1. orthorhombic lithium metatantalate (#62): HSE06 hybrid DFT formation energy -2.69 eV/atom [experiment: LiTaO3 (hexagonal, R3c): formation enthalpy -1419.2 kJ/mol (298 K)]
2. tetragonal Na₂GaBO₄ (#82): r2SCAN meta-GGA formation energy -2.20 eV/atom
3. hexagonal Sc₃ZrO (#194): r2SCAN meta-GGA formation energy -1.22 eV/atom
4. hexagonal Sr₂Mg₃Al (#194): r2SCAN meta-GGA formation energy -0.14 eV/atom
5. tetragonal TaRu₄Ga₃ (#139): r2SCAN meta-GGA formation energy -0.51 eV/atom
6. monoclinic Be₁₆Si₁₆As₃₁P (#5): r²SCANh formation energy -0.32 eV/atom
7. triclinic Zr₇GeMo₄O₁₆(PO₄)₈ (#1): HSE06 hybrid DFT formation energy -2.66 eV/atom
8. rhombohedral Ba₂Pt (#166): r²SCAN+rVV10 formation energy -0.67 eV/atom
9. SnSb12O20 (I23): r2SCAN meta-GGA formation energy -1.34 eV/atom
10. Th3Pd4 (R-3): r²SCAN+rVV10 formation energy -0.81 eV/atom
11. tetragonal Ta₂Se (#129): r²SCAN+rVV10 formation energy -0.53 eV/atom
12. AgCdGaTe3 (I-42d): HSE06+D3 formation energy -0.35 eV/atom
13. orthorhombic potassium calcium bromide (#63): r2SCAN meta-GGA formation energy -2.21 eV/atom
14. double perovskite Ca₂NiWO₆: r²SCAN+U formation energy -2.63 eV/atom
15. tetragonal Sc₂MgHf (#123): r2SCAN meta-GGA formation energy -0.02 eV/atom
16. tetragonal BaSr₄Ti₅O₁₅ (#123): HSE06 hybrid DFT formation energy -3.26 eV/atom
17. Ta5P6 (P63/mcm), no spin: r2SCAN meta-GGA formation energy -0.62 eV/atom
18. scheelite-type potassium tetraoxotechnetate(VII): r2SCAN meta-GGA formation energy -1.86 eV/atom [experiment: formation enthalpy -1035.1 kJ/mol (298 K)]
19. Nb4MoSb4 (I4/m): r2SCAN meta-GGA formation energy -0.30 eV/atom
20. rhombohedral HgSbAs (#160): r²SCAN+rVV10 formation energy 0.07 eV/atom
21. layered perovskite praseodymium dititanate: HSE06 hybrid DFT formation energy -3.42 eV/atom
22. rhombohedral Sr₁₆MgCo₇Nb₈O₄₈ (#148): r²SCAN+U formation energy -2.84 eV/atom
23. orthorhombic BaAg₂GeS₄ (#23), no spin: r2SCAN meta-GGA formation energy -0.94 eV/atom
24. Li2PtO2 (Immm): r2SCAN meta-GGA formation energy -1.47 eV/atom